DFT results

An O atom (bonded to 3 In at 2.03 to 2.10 Å) in underdense amorphous InGaZnO₄ of density 5.53 g/cm³ (undefected host, quenched structure no. 4) was studied in r2SCAN with semicore states (remark: such values missed their lab check; a learned potential made the glass), where its quadrupole coupling C_Q of ¹⁷O equals 3.67 MHz.